* W(110) (bare) versus SiOCH, represented by methylated amorphous SiO$_2$ with 2.8 Si–CH$_3$ and 1.4 OH per nm², initial uptake of bis(ethylcyclopentadienyl)ruthenium after the inhibitor 3-hexyne (100 Pa; a full layer wherever it stays), precursor at 10 Pa: transition-state theory on r²SCAN+rVV10 (no better than guessing on published processes) (remark: this method missed its lab check on sticking probabilities; first steps on ideal surfaces, not a film's selectivity; one patch of a glass that a learned potential made; the slab may have a lower form; this approach missed its lab check on selectivity; uptake on SiOCH may be too high; uptake on W(110) is rough) base-10 logarithm of the uptake rate on W(110) relative to SiOCH at 250 °C 3.6, base-10 logarithm of the uptake rate on W(110) relative to SiOCH at 350 °C 2.1